[r²SCAN] Mn2GaSi [Cmcm]: volumetric mass density = 6.39 g cm⁻³, energy relative to the most stable decomposition products = 132 meV/atom, E_coh per atom = 3.66 eV/atom, D(E_F) = 0.46 per eV per atom
[r²SCAN+rVV10] Mn2VTe5 [Cc]: volumetric mass density = 6.38 g cm⁻³, energy relative to the most stable decomposition products = 27 meV/atom, E_coh per atom = 3.52 eV/atom, D(E_F) = 0.03 per eV per atom
[r²SCAN] Sr2ZnTl2Sn [P3m1]: volumetric mass density = 7.32 g cm⁻³, E_coh per atom = 2.55 eV/atom, D(E_F) = 0.139 per eV per atom
[r²SCAN+rVV10] YMoSe3 [P2_1/c], ISPIN = 1: volumetric mass density = 6.79 g cm⁻³, E_coh per atom = 4.97 eV/atom
[r²SCAN+rVV10] Ni2SeS [P4/nmm]: volumetric mass density = 5.58 g cm⁻³, energy relative to the most stable decomposition products = 143 meV/atom, E_coh per atom = 4.19 eV/atom, D(E_F) = 1.11 per eV per atom
[r²SCAN] In2Ge [P2_1/m]: volumetric mass density = 6.59 g cm⁻³, E_coh per atom = 2.87 eV/atom, D(E_F) = 0.33 per eV per atom
[r²SCAN+U] MnGaBO5 [P2_1/c]: volumetric mass density = 5.00 g cm⁻³
[r²SCAN] YInTiO5 [P4/mmm]: volumetric mass density = 4.73 g cm⁻³, energy relative to the most stable decomposition products = 161 meV/atom, E_coh per atom = 6.11 eV/atom
[r²SCAN] AlPO4 [Cmmm]: volumetric mass density = 4.20 g cm⁻³, energy relative to the most stable decomposition products = 315 meV/atom, E_coh per atom = 5.60 eV/atom; vs measured: AlPO4 (berlinite, P3121): density = 2.62 g/cm³ (298 K)
[r²SCAN+U] Sc2O3 [R-3c], ISPIN = 1: volumetric mass density = 3.92 g cm⁻³; vs measured: Sc2O3 (body-centred cubic, Ia-3): density = 3.864 g/cm³
[r²SCAN+rVV10] In2Se3 [Cm]: volumetric mass density = 5.96 g cm⁻³, energy relative to the most stable decomposition products = 7 meV/atom, E_coh per atom = 3.35 eV/atom; vs measured: In2Se3 (phase not stated): density = 5.7 g/cm³, cohesive energy = 3.05 eV per atom (heats of formation)
[r²SCAN] double perovskite Ca2ScSbO6: volumetric mass density = 4.68 g cm⁻³, energy relative to the most stable decomposition products = -54 meV/atom, E_coh per atom = 5.74 eV/atom